First-principles data

compound & system & functional & remark & segregation energy from its most stable site in bulk Cu (negative if bound) [eV] \\
\hline
interstitial N at the asymmetric 52.2° grain boundary (3 -4 0)/(2 -11 10) (Σ75) in fcc Cu & site ranked 3 of 90 from the most stable by a learned potential, 1.04 solute atoms per nm² & DFT-r2SCAN & not checked against measurements; may depend on the cell's size & -0.69 \\